| compound | space group | system | functional | remark | result |
|---|---|---|---|---|---|
| orthorhombic ruthenium disulfide (RuS2) | Pnnm, no. 58 | at 600 kelvin | r²SCAN | - | cubic forces at classical thermal displacements percent of harmonic 14; four phonon percent of heat carrying phonons scattering 5; tunnelling percent of conductivity 1 |
| monoclinic Bi5LaO9 | Cm, no. 8 | - | r²SCAN | - | formation energy -1.6 eV per atom |
| cubic RuBi12O20 | I23, no. 197 | - | HSE | - | electronic permittivity 5.76; refractive index 2.40; birefringence 0.000; reflectance below the gap 0.169; electronic polarisability 78.5 Å³ per formula unit |
| SrPdSi | P213 | electrons | r2SCAN with spin–orbit coupling | The undoped crystal's own electrons and holes change the coefficient by 10 μV/K or more up to 10²¹ per cm³ at 300 K, up to 10²¹ at 600 K and up to 10²¹ at 900 K, and the second set's often at heavier doping and lower temperature too. Those values, of which some even have their sign reversed, hang on the overlap, and on giving electrons and holes the same relaxation time. HSE06 gives these bands no gap | Seebeck coefficient at 300 K (doping 1e+18 per cm³) 9 μV/K; Seebeck coefficient at 300 K (doping 1e+19 per cm³) 9 μV/K; Seebeck coefficient at 300 K (doping 1e+20 per cm³) 9 μV/K; Seebeck coefficient at 300 K (doping 1e+21 per cm³) 9 μV/K |
| hexagonal BABF (BaAl(BO3)F2) | P6_3/m, no. 176 | at 600 kelvin | r²SCAN | - | median free path (heat carriers) 5.0 nm; median speed (heat carriers) 2.5 km/s; median lifetime (heat carriers) 2.2 ps |
| rhombohedral DyRbO2 | R-3m, no. 166 | - | r²SCAN | - | nearest neighbours (Dy–O) 2.31 Å; nearest neighbours (Rb–O) 2.91 Å |
| rhombohedral Pt2KSe3 | R-3m, no. 166 | - | r2SCAN+rVV10 | - | highest phonon frequency 232 cm-1; highest longitudinal phonon frequency at gamma 232 cm-1; mean phonon frequency 148 cm-1; Debye temperature of the mean phonon frequency 284 K; widest phonon gap 9 cm-1; zero point energy 27.5 meV/atom |
| cubic Ti3HfN4 | Pm-3m, no. 221 | - | PBEsol with spin–orbit coupling | - | electron phonon coupling lambda 0.75; three lowest branches share of lambda 19 %; superconducting temperature 10 K; superconducting temperature anisotropic 11 K; superconducting temperature by McMillan's formula 11 K; superconducting temperature by Allen and Dynes formula 12 K |